First-principles data

DFT-PBEsol gives EuH2 (europium dihydride) (space group Pnma) a largest spin moment on one atom of 6.580 μB.
DFT-PBEsol gives Cu3Ti2Si (space group P63/mmc) an elastic constant C13 of 97.14 GPa, an elastic constant C33 of 295.3 GPa, an elastic constant C44 of 88.62 GPa, a largest spin moment on one atom of 0.913 μB, a Poisson's ratio (Hill average) of 0.265 and a longitudinal speed of sound in a polycrystal of 6.544 km/s.
DFT-r2SCAN gives AlGaP2 (space group R-3m) a lattice constant a of 3.852 Å, a lattice constant c of 38.79 Å, a density of 3.171 g/cm³, a mean distance to the nearest neighbour of 2.300 Å and a shortest distance between two atoms of 2.215 Å.
DFT-HSE06 gives a neutral Ba-site vacancy (V(Ba)) (site 2 of 2) in PtBa6S5 (space group C2/m) (supercell of 36 atoms) a computed widest gap near the Fermi level of 2.399 eV, a computed gap between filled and empty levels of 0.063 eV, a net spin moment of the cell of 2 μB and a largest spin moment on one atom of 0.699 μB.